Task: estimate the DFT-HSE06 result for Au2CuPS4 [I-4, no. 82] (remark: doubtful: it includes the strain energy of another functional's geometry).
Answer: ΔHf -0.12 eV/atom

Task: estimate the DFT-r2SCAN result for Rb2H2S [C2/c].
Answer: ΔHf -0.75 eV/atom

Task: estimate the DFT-PBEsol result for LaZrSi [P4/nmm, no. 129].
Answer: ΔHf -0.62 eV/atom

Task: estimate the GAM result for In2Ga2PSb3 [R3m, no. 160].
Answer: ΔHf -0.09 eV/atom

Task: estimate the BEEF-vdW result for Ti4Mo3Rh [Pmmm] (remark: doubtful: it includes the strain energy of another functional's geometry).
Answer: ΔHf -0.28 eV/atom

Task: estimate the PBEsol+D3(BJ) result for AgIn [Pmma] (remark: doubtful: it includes the strain energy of another functional's geometry).
Answer: ΔHf -0.02 eV/atom

Q: What does SevenNet-0 (machine-learned potential) give for Sr2NiP [Amm2, no. 38]?
A: The ΔHf is -0.61 eV/atom.

Task: estimate the DFT (LDA) result for Ba2SrLa3N3O3 [Cm] (remark: doubtful: it includes the strain energy of another functional's geometry).
Answer: ΔHf -2.16 eV/atom

Task: estimate the PET-OMAD-S+D3(BJ) (machine-learned potential) result for CuAlBr4 [I-4, no. 82].
Answer: ΔHf -1.01 eV/atom

Q: What does DFT-HSE06 give for Zr2TaRu6Zn3 [Cmmm, no. 65]?
A: The ΔHf is -0.45 eV/atom.

Task: estimate the DFT-r2SCAN result for Ca4Co2NiPtN4 [Fmmm, no. 69].
Answer: ΔHf -0.71 eV/atom

Q: What does DFT-PBEsol give for La2AsN [P4/mmm, no. 123]?
A: The ΔHf is -1.08 eV/atom.

Task: estimate the DFT-PBEsol result for FeRu3Pt4 [I4/mmm, no. 139] (remark: not the ground state; doubtful).
Answer: ΔHf 0.01 eV/atom

Q: What does MACE-MPA-0 (machine-learned potential) give for Gd2MnFe2 [Immm] (remark: doubtful: it relaxed to a cell whose proportions differ from the given one's by over 8%)?
A: The ΔHf is 0.05 eV/atom.

Task: estimate the PET-OMat-S (machine-learned potential) result for CsAuTe3 [C2/c].
Answer: ΔHf -0.46 eV/atom

Q: What does MACE-MPA-0+D3(BJ) (machine-learned potential) give for Ga3BP4 [P-4m2, no. 115]?
A: The ΔHf is -0.25 eV/atom.